Simulation summary

With DD-PBE0, we obtain for Cl at an interstitial site in amorphous In-Ga-Zn oxide (In:Ga:Zn = 1:2:1 at. ratio) (where the charge -1 state is a chloride ion with Cl bound to one Zn at 2.28 Å and one In at 2.94 Å, Fermi energy at the conduction band edge, relative to half a Cl2 molecule) (remark: a learned potential made the glass; not checked against measurements; one site in one model; includes a lasting rearrangement of the glass) an energy required to form the defect in charge state -1 of -1.44 eV.